Formula, Space group, Functional, Result
Ba2MnSb2O, I-4m2, r2SCAN meta-GGA, largest atomic moment 4.15 μB; magnetisation 0.00 T; size of the spin polarisation at Fermi level 48 %; lead of parallel spins over the best other order -328 meV per magnetic atom
monoclinic InGa3Te6, Cm, r2SCAN meta-GGA, shear modulus 9 GPa; Young's modulus 23 GPa